First-principles data

We ran HSE06 on ordered Mg0.25Zn0.75Cl2 in C2 and found that its calculated VBM–CBM gap is 6.0 eV. When V2CGe in R3m is calculated with SevenNet-0 (machine-learned potential), the Voigt–Reuss–Hill shear modulus is 45.32 GPa, the E_Hill is 125.7 GPa, the elastic stiffness coefficient c11 is 223.0 GPa, the elastic stiffness coefficient c12 is 151.8 GPa, the elastic stiffness coefficient c13 is 165.4 GPa and the elastic stiffness coefficient c33 is 267.0 GPa.